Computed values

hydrogen in palladium with 8 vacancies per million lattice sites at 135 °C under an applied +1.2 GPa
functional: PBE with harmonic transition-state theory and trapping
remark: positive pressure is hydrostatic tension
log10 of the permeability in mol/(m s Pa^½): -7.492

H in the Al matrix with 10000 ppm Sc solute at a temperature of 105 °C
functional: PBE with harmonic transition-state theory and trapping
log10 of the permeability in mol/(m s Pa^½): -18.56